Simulation summary

crystal & space group & case & method & energy of substitution [eV] \\
\hline
Sr4Ti4O11 & Pmm2 & P substituting for O (site 1 of 5), 1 in 22 & SevenNet-l3i5 (machine-learned potential) & 4.13 \\